We ran r²SCAN on Zn21S20 [Cm, #8] and found that its bulk modulus is 73 GPa.
We ran r2SCAN+rVV10 on Ga3AlSb4 [P-43m, #215] and found that its bulk modulus is 56 GPa.
We ran r²SCAN on Nb4WCN4 [C2] and found that its bulk modulus is 342 GPa.
When GeSi4H2I [C2/m] is calculated with r2SCAN+rVV10, the bulk modulus is 25 GPa.
We ran r2SCAN+rVV10 on NaSrTeF [P4/nmm, #129] and found that its bulk modulus is 40 GPa.
We ran r²SCAN on Y3NiSb3 [P-3m1, #164] and found that its bulk modulus is 72 GPa.
When Sr3AlO4F [I4/mcm, #140] is calculated with r²SCAN, the bulk modulus is 100 GPa.
We ran r²SCAN on CdPt2Ru3O12 [Cmmm] and found that its bulk modulus is 228 GPa.
We ran r²SCAN on LaYCu4 [C2/m, #12] and found that its bulk modulus is 62 GPa.
We ran r2SCAN+rVV10 on CsAlW2O8 [P-3m1, #164] and found that its bulk modulus is 42 GPa.
We ran r²SCAN on CoPtH [P4/mmm] and found that its bulk modulus is 199 GPa.
When Fe4Ni5Al10 [R-3m] is calculated with r²SCAN, the bulk modulus is 136 GPa.
When Pt2SbTe3 [R-3, #148] is calculated with r²SCAN, the bulk modulus is 103 GPa.
When HfIn [Cmcm, #63] is calculated with GGA-PBEsol, the bulk modulus is 107 GPa.
When Ir2TaMo3N3 [P63mc] is calculated with r²SCAN, the bulk modulus is 339 GPa.
We ran r²SCAN on Y2Se3 [C2/m, #12] and found that its bulk modulus is 44 GPa.